DFT results

We ran r²SCAN on HoTiGe in P4/nmm and found that its bulk modulus B is 95 GPa.